DFT results

Within HSE06, the (1 0 0) face of As2CaO8V [#12] (4.0-Å-thick slab) is found to have a magnetic moment of 0.08 μB/atom.
The (11-20) face of CoCu3Ni [#160] (7.4-Å-thick slab) was studied in HSE06, where its magnetic moment equals 0.57 μB/atom.
FeGe2MnY [#22] was studied in PBEsol, where its magnetic moment equals 0.61 μB/atom.
The (11-20) face of Cl6GeKV [#149] (9.8-Å-thick slab) was studied in LDA, where its magnetic moment equals 0.22 μB/atom.
The (11-20) surface of RhCo3Ni2 [P3m1] (3.8 Å film) was studied in PBEsol+SOC, where its magnetic moment equals 1.31 μB/atom.
The (1 1 0) face of Al2CoFe [#225] (10.0-Å-thick slab) was studied in r2SCAN, where its magnetic moment equals 0.46 μB/atom.
Within EV93, the (1 1 0) face of FeLiNbSn [#216] (8.6-Å-thick slab) is found to have a magnetic moment of 0.25 μB/atom.
Within PBEsol, CePd2Si2 [#139] (remark: doubtful) is found to have a magnetic moment of 0.06 μB/atom.
Within r²SCAN+rVV10, an atomically thin sheet of FeGeOSe [#29] (1 monolayer) (remark: not the ground state) is found to have a magnetic moment of 1.00 μB/atom.
Mg2MnO6Pb [#146] was studied in DD-RSH-CAM, where its magnetic moment equals 0.30 μB/atom.
Co2NiTa [#119] was studied in r2SCAN, where its magnetic moment equals 0.51 μB/atom.
Within HSE06, the (100) surface of EuNiGe3 [I4mm] (6.4 Å film) is found to have a magnetic moment of 1.40 μB/atom.